Computed values

ScFe4Si2 [Pnnm], (120) surface / r²SCAN / surface energy per unit area: 2.16 J/m^2
ZrNbSi2 [P21/c], no spin / r²SCAN / mass per unit volume: 5.94 g/cm^3 / cohesion energy: 5.96 eV atom⁻¹ / electronic density of states at the Fermi level N(EF): 0.337 per eV per atom
SnSi6 [P21/m] / r²SCAN / mean atomic volume: 21.8 Å^3/atom
TiCuSi [Pnma], (101) surface / r²SCAN / surface energy per unit area: 2.14 J/m^2
Mn2CoGe [Imm2] / r²SCAN / mean atomic volume: 13.1 Å^3/atom
Ca3Pm3TlCSbN [P4mm] / r²SCAN / mean atomic volume: 24.7 Å^3/atom
Au2Ga [Pnma] / r²SCAN / magnetic moment: 0.00 μB per atom
InTiN2 [P-3m1] / r²SCAN / mass per unit volume: 5.59 g/cm^3 / energy relative to competing phases: 312 meV/atom / cohesion energy: 4.89 eV atom⁻¹